{"compound": "VAu5Ag2", "space_group": "#139", "method": "LDA", "V/N [A^3/atom]": 16.1}
{"compound": "Sn8S4SeTe3", "space_group": "#12", "method": "GAM", "V/N [A^3/atom]": 31.5}
{"compound": "Ag2CoSiTe4", "space_group": "#82", "method": "PET-OMat-S (machine-learned potential)", "remark": "not the ground state", "Hill shear modulus [GPa]": 13.04, "polycrystalline Young's modulus (Hill) [GPa]": 35.65, "single-crystal elastic constant C11 [GPa]": 55.33, "single-crystal elastic constant C12 [GPa]": 38.65, "single-crystal elastic constant C13 [GPa]": 39.28, "single-crystal elastic constant C33 [GPa]": 55.77}
{"compound": "Ta3Co4Ge4", "space_group": "#71", "method": "PBEsol", "ΔH_f [eV atom⁻¹]": -0.37}
{"compound": "C12H8AgN5O3", "space_group": "#5", "method": "r²SCAN+D3(BJ)", "remark": "without LO-TO splitting", "highest-frequency Γ mode without LO–TO splitting [1/cm]": 3224}
{"compound": "CoAuAg4Sn6", "space_group": "#164", "method": "MACE-MPA-0 (machine-learned potential)", "B_0 [GPa]": 60}
{"compound": "stannite-type copper zinc germanium selenide", "system": "+3% [110] uniaxial strain", "method": "r2SCAN", "strain energy E_s [meV per atom]": 4.792, "uniaxial tensile stress (negative in compression) [GPa]": 2.328}
{"compound": "TiTaGe2Si2", "space_group": "#22", "method": "WC", "calculated bandgap energy [eV]": 0.00}